| Crystal | Symmetry | System | Theory | Remark | Result |
|---|---|---|---|---|---|
| trigonal CsAlMo2O8 (cesium aluminum molybdate) | P-3m1 | neutral Al-on-Mo antisite defect, 36-atom supercell, elemental reference states | DFT (PBEsol) | - | ΔEf 5.16 eV |
| B1 rubidium fluoride | - | S incorporated on the F sublattice, 1-in-16 replacement | DFT (PBE) | - | total magnetization of the cell 1 μ_B; maximum site-projected spin moment 0.796 μ_B |
| rhombohedral GeSb2SeTe3 | R3m | isolated sheet, N = 2 layers | DFT (LDA) | doubtful | electron work function 4.38 eV |
| GaAlP2 | P3m1 | neutral Al vacancy (site 3 of 3), 36-atom cell, from the pure elements | DFT (PBE) | doubtful: it includes the strain energy of another functional's geometry | ΔEf 4.75 eV |
| monoclinic Si3Ge3N8 | Cc | O incorporated on the N sublattice (site 4 of 8), 1-in-16 replacement | PBEsol+D3 | doubtful: it includes the strain energy of another functional's geometry | ΔE_sub -0.23 eV |
| rhombohedral Cs4HgCdTe2 | R-3m | neutral Cd-on-Hg antisite defect, -2% biaxial strain in the (0001) plane (cubic {111}), 32-atom supercell, referenced to the pure elements | PET-OMat-S+D3(BJ) (machine-learned potential) | - | ΔEf 0.64 eV |
| monoclinic Mg6ZnCdO8 | Cm | - | PW91 | - | mean atomic volume 12.9 Å³ per atom |
| InGaAl4As4Sb2 | Cm | - | PET-OMat-S+D3(BJ) (machine-learned potential) | - | mean atomic volume 25.6 Å³ per atom |
| orthorhombic W4Ge3Si5 | Amm2 | neutral vacancy on the W sublattice (next to 6 Ge and 4 Si), 24-atom supercell, elemental reference states | DFT (PBEsol) | - | ΔEf 2.63 eV |
| trigonal Zn2NCl | P3m1 | with +2% equibiaxial strain parallel to (0001) in the ordered crystal's frame | PBE+D3(BJ) | - | theoretical E_LUMO − E_HOMO 0.056 eV |
| hexagonal lanthanum oxysulfide | P-3m1 | (11-20) slab, film 10.2 angstroms in thickness | PBE+D3 | - | conduction band minimum below the vacuum level 1.61 eV |
| MoAlB MAB phase | - | (001) slab, film 9.3 angstroms in thickness | DFT (PBE) | doubtful: it includes the strain energy of another functional's geometry | surface energy γ 2.75 J/m2 |